First-principles data

compound  case  theory  remark  d(N–N) [Å]  highest harmonic frequency from a partial Hessian of the defect atoms only [1/cm]  mean QTAIM charge of those N atoms [e]
single N2 molecule in an interstitial position in low-density (5.53 g/cm³) amorphous InGaZnO4  charge 0, as an N2 molecule, with N bonded to no metal, and N bonded to no metal  r²SCAN  a learned potential made the glass  1.094  2398  -0.04
N2 as a molecular interstitial in an amorphous oxide with cation composition In:Ga = 2:1  charge 0, as an N2 molecule, with N bonded to no metal, and N bonded to In at 2.48 Å  r²SCAN  a learned potential made the glass  1.103  2282  -0.08
an interstitial N2 molecule in amorphous In-Ga-Zn oxide (In:Ga:Zn = 5:1:6)  charge 0, as an N2 molecule, with N bonded to Zn at 2.42 Å, and N bonded to Zn at 2.31 Å  r²SCAN  a learned potential made the glass  1.100  2309  -0.08
N2_i molecule in a-In-Ga-Zn-O at an In:Ga:Zn atomic ratio of 1:4:1  charge 0, as an N2 molecule, with N bonded to no metal, and N bonded to no metal  r²SCAN  a learned potential made the glass  1.097  2349  -0.07
N2_i molecule in a-In-Ga-Zn-O at an In:Ga:Zn atomic ratio of 1:1:2  charge 0, as an N2 molecule, with N bonded to no metal, and N bonded to no metal  r²SCAN  a learned potential made the glass  1.097  2362  -0.04
molecule of N2 occupying an interstice of the amorphous Ga2O3 network  charge 0, as an N2 molecule, with N bonded to no metal, and N bonded to no metal  r²SCAN  a learned potential made the glass  1.093  2401  -0.04
N2_i molecule in a-In-Ga-Zn-O at an In:Ga:Zn atomic ratio of 3:2:1  charge 0, as an N2 molecule, with N bonded to no metal, and N bonded to In at 2.63 Å  r²SCAN  a learned potential made the glass  1.096  2364  -0.05